Simulation summary

We ran LAK on r2SCAN geometries on an In atom (bonded to 5 O; 2.83 Å from the defect) at an O vacancy (charge +2; the missing O was bonded to 1 In and 3 Zn; nearest metals Zn at 2.2 Å, In at 2.2 Å, Zn at 2.3 Å, Zn at 2.3 Å and In at 2.8 Å) in amorphous InGaZnO_x (In/Ga/Zn molar ratio 5/1/3) (remark: such values missed their lab check, which had only other elements; a learned potential made the glass) and found that its QCC C_Q for In-115 is 304 MHz.
When an In atom (bonded to 5 O; 3.86 Å from the defect) at an O vacancy (charge 0; the missing O was bonded to 4 In; nearest metals In at 1.4 Å, In at 2.1 Å, In at 2.2 Å, In at 2.5 Å and In at 3.8 Å) in amorphous InGaZnO_x (In/Ga/Zn molar ratio 10/1/1) is calculated with LAK on r2SCAN geometries (remark: such values missed their lab check, which had only other elements; a learned potential made the glass; it may ionize in a larger cell; the sign means little, as η is near 1), the QCC C_Q for In-115 is 248 MHz.
We ran LAK on r2SCAN geometries on an In atom (bonded to 6 O; 3.58 Å from the defect) at an O vacancy with one H 2.3 Å away (charge -1; as H on metal; the missing O was bonded to 1 In, 1 Ga and 1 Zn; the metals nearest to the vacant site are Ga at 1.6 Å, In at 1.8 Å, Zn at 2.6 Å, Zn at 2.9 Å and Ga at 3.4 Å) in amorphous InGaZnO_x (In/Ga/Zn molar ratio 2/1/1) (remark: such values missed their lab check, which had only other elements; a learned potential made the glass; metals trap two of the electrons, and in HSE06 such forms are almost never as stable as charge +1) and found that its QCC C_Q for In-115 is -132 MHz.
When an In atom (bonded to 5 O; to 6 O without the defect; 2.94 Å from the defect) at interstitial H (charge -1; as a hydroxyl; nearest metals Ga at 2.3 Å, In at 2.5 Å, Ga at 2.5 Å, In at 2.6 Å and In at 2.9 Å) in amorphous InGaZnO_x (In/Ga/Zn molar ratio 3/2/1) is calculated with HSE06 on r2SCAN geometries (remark: such values missed their lab check, which had only other elements; a learned potential made the glass; metals trap two of the electrons, and in HSE06 such forms are almost never as stable as charge +1; includes a lasting rearrangement of the glass), the QCC C_Q for In-115 is -222 MHz.
When an In atom (neighbours O at 2.02, 2.02, 2.07 and 2.16 Å; nearest metal Ga at 2.99 Å; 2.36 Å from the defect) at an O vacancy (charge +2; the missing O was bonded to 2 In, 1 Ga and 1 Zn; nearest metals Zn at 2.3 Å, Ga at 2.3 Å, In at 2.4 Å, In at 2.4 Å and Zn at 3.7 Å) in InGaZnO4 quenched into the amorphous state at 3 K ps⁻¹ is calculated with LAK on r2SCAN geometries (remark: such values missed their lab check, which had only other elements; a learned potential made the glass), the QCC C_Q for In-115 is 435 MHz and the quadrupolar asymmetry is 0.26.
When an In atom (with a share of the trapped electrons; neighbours O at 2.20, 2.28, 2.29 and 2.38 Å; H at 1.83 Å; nearest metal Ga at 2.63 Å; 1.83 Å from the defect) at an O vacancy with one H 2.8 Å away (charge -1; as H on metal; the missing O was bonded to 1 In, 1 Ga and 2 Zn; the metals nearest to the vacant site are Ga at 1.5 Å, In at 1.8 Å, Zn at 2.7 Å, Zn at 2.9 Å and Zn at 3.0 Å) in amorphous InGaZnO_x (In/Ga/Zn molar ratio 3/1/2) is calculated with LAK on r2SCAN geometries (remark: such values missed their lab check, which had only other elements; a learned potential made the glass; it may ionize in a larger cell; metals trap two of the electrons, and in HSE06 such forms are almost never as stable as charge +1), the QCC C_Q for In-115 is -364 MHz and the quadrupolar asymmetry is 0.53.
When an In atom (bonded to 5 O at 2.09 to 2.25 Å) in amorphous In-Zn oxide (In:Zn = 1:5) (defect-free, quenched sample 3) is calculated with r2SCAN (remark: such values missed their lab check, which had only other elements; a learned potential made the glass; the sign means little, as η is near 1), the QCC C_Q for In-115 is 246 MHz and the quadrupolar asymmetry is 0.97.
When an In atom (bonded to 6 O; 3.82 Å from the defect) at interstitial H (charge +1; as a hydroxyl; nearest metals Ga at 2.6 Å, In at 2.6 Å, In at 2.8 Å, In at 3.0 Å and In at 3.3 Å) in amorphous In-Ga-Zn oxide (In:Ga:Zn = 4:1:1) is calculated with LAK on r2SCAN geometries (remark: such values missed their lab check, which had only other elements; a learned potential made the glass; the structure isn't a minimum in HSE06; includes a lasting rearrangement of the glass), the QCC C_Q for In-115 is 271 MHz.
When an In atom (bonded to 5 O; 3.57 Å from the defect) at an O vacancy holding two H (charge +2; as one H on metal and a hydroxyl; the missing O was bonded to 2 In and 2 Ga; nearest metals Ga at 1.9 Å, Ga at 2.4 Å, In at 2.5 Å, In at 3.0 Å and In at 3.4 Å) in amorphous In-Ga-Zn oxide (In:Ga:Zn = 2:3:1) is calculated with HSE06 on r2SCAN geometries (remark: such values missed their lab check, which had only other elements; a learned potential made the glass), the QCC C_Q for In-115 is -212 MHz.
When an In atom (bonded to 5 O; 2.80 Å from the defect) at interstitial H (charge +1; as a hydroxyl; nearest metals Ga at 2.4 Å, Ga at 2.7 Å, In at 2.8 Å, In at 2.8 Å and In at 2.8 Å) in a-In-Ga-O (cation ratio In:Ga = 1:1) is calculated with r2SCAN (remark: such values missed their lab check, which had only other elements; a learned potential made the glass; the sign means little, as η is near 1), the QCC C_Q for In-115 is -232 MHz and the quadrupolar asymmetry is 0.98.
We ran r2SCAN on an In atom (bonded to 5 O; 3.73 Å from the defect) at an O vacancy (charge +2; the missing O was bonded to 4 In; nearest metals In at 2.2 Å, In at 2.5 Å, In at 2.6 Å, In at 2.7 Å and In at 3.1 Å) in amorphous InGaZnO_x (In/Ga/Zn molar ratio 3/1/1) (remark: such values missed their lab check, which had only other elements; a learned potential made the glass) and found that its QCC C_Q for In-115 is -225 MHz and its quadrupolar asymmetry is 0.75.
When an In atom (bonded to 5 O; to 6 O without the defect; 3.73 Å from the defect) at an O vacancy (charge 0; the missing O was bonded to 1 Ga and 3 Zn; nearest metals Zn at 1.4 Å, Ga at 1.6 Å, Zn at 2.4 Å, Zn at 2.6 Å and Zn at 3.3 Å) in amorphous InGaZnO_x (In/Ga/Zn molar ratio 1/3/6) is calculated with LAK on r2SCAN geometries (remark: such values missed their lab check, which had only other elements; a learned potential made the glass; includes a lasting rearrangement of the glass; the sign means little, as η is near 1), the QCC C_Q for In-115 is -199 MHz.